compound & symmetry & case & theory & result & experiment \\
\hline
Al3 As3 Ga2 Sb2 & Cm, monoclinic & +0.5% biaxial strain in the (001) plane & r²SCAN & average volume per atom 25.3 A^3/atom & - \\
Al4 As4 Ga1 P1 & Imm2, orthorhombic & - & GGA-PBEsol & heat of formation -0.43 eV per atom & - \\
Br3 Sc1 & Pm-3m, cubic & - & HSE06 & theoretical energy gap 3.02 eV & Br3 Sc1 (R-3): optical gap = 3.5 eV (p to d band edge, approximate, optical absorption) \\
Cu1 F6 K2 Na1 & Fm-3m, cubic & - & WC & largest local spin magnetic moment μ$_{spin}$ 1.111 μB & - \\
Au1 Cl2 I1 K4 & P2/m, monoclinic & - & GGA-PBEsol & shear modulus (VRH average) 7.62 GPa; isotropic Young's modulus in the Voigt–Reuss–Hill (VRH) scheme 19.54 GPa; highest Γ-point phonon frequency of the simulation cell 149.3 cm⁻¹; Hill-averaged Poisson ratio 0.282; polycrystalline longitudinal sound velocity 2.765 km/s; v$_{t}$ (polycrystal) 1.523 km/s & - \\
ordered BaSe$_{0.5}$Te$_{0.5}$ & P4/mmm, tetragonal & - & PET-OMat-S (machine-learned potential) & heat of formation -1.89 eV per atom & - \\
Cs2 Pb1 Se4 Zn2 & C2/m, monoclinic & - & r²SCAN & wavenumber of the lowest-lying optical phonon at the Brillouin zone centre (negative if imaginary) 40.81 cm⁻¹; direction-averaged optical dielectric constant 5.711; polarization-averaged long-wavelength refractive index 2.390 & - \\
Ba3 O7 Sr4 & Immm, orthorhombic & -1.2% uniaxial strain along [001] & HSE06 & theoretical lowest direct bandgap 3.882 eV & - \\
B6 Mo1 Sc2 & P6/mmm, hexagonal & - & LDA & average volume per atom 8.9 A^3/atom & - \\
CdLaZnIn2 & I-4m2 & - & GGA-PBEsol & density of states within about 0.2 eV of the Fermi energy 0.280 states/eV per atom; Drude plasma energy ħω_p averaged over directions 4.164 eV; ω$_{p}$ (basal plane) 4.332 eV; Drude plasma energy ħω_p along the c axis 3.805 eV; ρ × λ (directional average) 22.02 10⁻¹⁶ Ω m²; basal-plane ρλ 21.74 10⁻¹⁶ Ω m² & - \\
Al1 In2 Ir3 & P4/mmm, tetragonal & +3.6% biaxial strain in the (001) plane, other dimensions held & r²SCAN & wavenumber of the lowest-lying optical phonon at the Brillouin zone centre (negative if imaginary) 47.56 cm⁻¹ & - \\
Al1 As1 Ga1 N1 & P3m1, trigonal & at 3 GPa & HSE06 & average volume per atom 16.0 A^3/atom & - \\